(10-10) surface of β-Si<sub>3</sub>N<sub>4</sub> bearing 4.5 NH<sub>2</sub> and 4.5 NH per square nanometer, band of the rock of NH2 bonded to Si (2 modes per cell) at the reacting site before the step N-H* + SiMe3(NMe2) → N-SiMe3* + HNMe2, computational cell 1.3 nm² in area / PBEsol (remark: not checked against measurements) / IR intensity per cell with the field normal to the surface 0.6 km/mol
otherwise H-terminated Si(001)-2×1, band of the bend of SiH bonded to three Si (the higher in wavenumber of 2 such; one mode per cell) at the reacting site after the step BH3(g) → BH2* + H* (at neighbouring atoms of two dimers in one row (bare Si and bare Si)), computational cell 2.4 nm² in area / rev-vdW-DF2 (remark: not checked against measurements; the product may have lower forms) / IR intensity per cell with the field normal to the surface 0.1 km/mol
α-cristobalite SiO<sub>2</sub>(101) surface with 4.9 single silanol groups per nm², band of the C-H stretch of CH bonded to two C and O (2 modes per cell) at the reacting site after the step O-SiMe3* + [AlMe2(OiPr)]2 → O-Al2Me3(OiPr)2* + SiMe4 (earlier: SiMe3(NMe2) binds at O-H and loses NMe2 as HNMe2), computational cell 1.6 nm² in area / r2SCAN+rVV10 (remark: not checked against measurements; the product may have lower forms) / IR intensity per cell with the field normal to the surface 9.5 km/mol
clean Rh(111), band of the in-plane vibration of H bonded to three Rh (the lower in wavenumber of 2 such; 2 modes per cell) at the reacting site after the step H2 → H* + H* (H2 dissociates at a bond to H), computational cell 1.0 nm² in area / PBEsol (remark: not checked against measurements; the product may have lower forms) / IR intensity per cell with the field normal to the surface 0.0 km/mol
clean Ir(111), band of the W-Cl stretch of Cl bonded to W (one mode per cell) at the reacting site after the step WCl5 → WCl4* + Cl*, computational cell 1.0 nm² in area / PBEsol (remark: not checked against measurements; the product may have lower forms) / IR intensity per cell with the field normal to the surface 20 km/mol
clean Ru(0001), band of the symmetric Ru-N stretch of N bonded to two C and two Ru (mixed with the motion of the slab's own bonds; one mode per cell) at the reacting site before the step SiMe3* → SiMe2* + Me* (earlier: SiMe3(NMe2) dissociates at its bond to NMe2), computational cell 1.0 nm² in area / r2SCAN+rVV10 (remark: not checked against measurements) / IR intensity per cell with the field normal to the surface 0.8 km/mol
hydroxylated monoclinic HfO2(-111), with 2.3 terminal OH and 2.3 bridging OH per nm², band of the antisymmetric Mo-F stretch of F bonded to Mo (one mode per cell) at the reacting site after the step O-H* + MoF6 → O-MoF5* + HF, 1.3 nm² cell / PBEsol (remark: not checked against measurements; other bonds also changed, which the equation doesn't show; the product may have lower forms; rough, from few k-points) / infrared intensity per cell, sum of the two in-plane polarizations 320 km/mol
AlN(10-10) with all Al on-top sites singly occupied by NH<sub>2</sub> and all N on-top sites by H, band of the C-C stretch of CH3 bonded to C (mixed with the rock of CH3 bonded to C; the higher in wavenumber of 2 such; 2 modes per cell) at the reacting site after the step N-H* + Hf(NEtMe)4 → N-Hf(NEtMe)3* + HNEtMe, computational cell 0.9 nm² in area / PBEsol (remark: not checked against measurements; the product may have lower forms; rough, from few k-points) / infrared intensity per cell, sum of the two in-plane polarizations 11 km/mol
zinc-blende ZnS(110), with one H2S for each top Zn, a third of them split into SH and H, band of the rock of SH2 bonded to Zn (mixed with the wag of SH2 bonded to Zn; the lower in wavenumber of 2 such; one mode per cell) at the reacting site after the step S-H* + HfCl4 → S-HfCl3* + HCl, 1.2 nm² cell / PBEsol (remark: not checked against measurements; the product may have lower forms; rough, from few k-points) / infrared intensity per cell, sum of the two in-plane polarizations 17 km/mol
OH-terminated amorphous InGaZnO<sub>4</sub> (6.9 OH nm⁻²), band of the C-C stretch of CH3 bonded to C (mixed with the skeletal bend at SiH2 bonded to N and O; bend of OH bonded to Ga and In; the 4th highest in wavenumber of 4 such; one mode per cell) at the reacting site before the step O-SiH2(NHtBu)* + H2O → O-SiH2(OH)* + tBuNH2 (earlier: SiH2(NHtBu)2 binds at O-H and loses NHtBu as tBuNH2), computational cell 1.2 nm² in area / PBEsol (remark: not checked against measurements; one small patch, and a learned potential made the glass; rough, from few k-points) / infrared intensity per cell, sum of the two in-plane polarizations 9.0 km/mol
clean Mo(110), band of the antisymmetric Mo-N stretch of N bonded to two C and two Mo (mixed with the skeletal bend at N bonded to two C and two Mo; one mode per cell) at the reacting site before the step NMe2* + H* → HNMe2 (earlier: HNMe2 dissociates at a bond to H), computational cell 1.1 nm² in area / r2SCAN+rVV10 (remark: not checked against measurements) / IR intensity per cell with the field normal to the surface 0.0 km/mol